r²SCAN predicts that Mn2Fe3 (C2/c) has a largest atomic magnetic moment of 3.61 μB, a μ$_{0M}$ of 2.78 T, an absolute spin polarisation at the Fermi level of 47 % and a min(E$_{non}$-FM) − E$_{FM}$ of 44 meV per magnetic atom.
r²SCAN predicts that Ru$_{2}$FeSi (Fm-3m) has a largest atomic magnetic moment of 3.21 μB, a μ$_{0M}$ of 0.94 T, an absolute spin polarisation at the Fermi level of 80 % and a min(E$_{non}$-FM) − E$_{FM}$ of 105 meV per magnetic atom. In experiments on it, the ordered moment is 3.7 μB (Heusler, L21/B2, for Fe, 4.2 K).
r²SCAN gives 6H hexagonal perovskite Ba$_{3}$Fe$_{2}$WO$_{9}$ a largest atomic magnetic moment of 3.82 μB, a μ$_{0M}$ of 0.00 T and a min(E$_{non}$-FM) − E$_{FM}$ of -32 meV per magnetic atom.
r2SCAN+U gives Ca$_{16}$AlMo$_{15}$O$_{48}$ (P-1) (remark: the magnetic order is undecided) a largest atomic magnetic moment of 1.11 μB and a μ$_{0M}$ of 0.04 T.
r2SCAN+U gives Cu$_{32}$Cd$_{15}$MnO$_{64}$ (I-4) (remark: the magnetic order is undecided) a largest atomic magnetic moment of 4.26 μB and a μ$_{0M}$ of 0.05 T.
r²SCAN predicts that C15 HfCr$_{2}$ has a largest atomic magnetic moment of 2.10 μB, a μ$_{0M}$ of 0.00 T, an absolute spin polarisation at the Fermi level of 0.00 % and a min(E$_{non}$-FM) − E$_{FM}$ of -16 meV per magnetic atom.
r²SCAN predicts that Li$_{2}$Mn$_{2}$C$_{12}$O$_{12}$·2H$_{2}$O (P2$_{1}$/c) has a largest atomic magnetic moment of 4.20 μB, a μ$_{0M}$ of 0.00 T and a min(E$_{non}$-FM) − E$_{FM}$ of -4 meV per magnetic atom.
r2SCAN+U+rVV10 predicts that CuGa$_{2}$(SeO$_{3}$)$_{4}$ (P2$_{1}$/c) (remark: the magnetic order is undecided) has a largest atomic magnetic moment of 0.73 μB, a μ$_{0M}$ of 0.00 T and a min(E$_{non}$-FM) − E$_{FM}$ of 0.0 meV per magnetic atom.